crystal & space group & case & theory & average volume per atom [Å³/atom] \\
\hline
orthorhombic PtPdGeSi & Pmn2$_{1}$ & under uniaxial strain of +1% in the [001] direction & GGA-PBEsol & 15.4 \\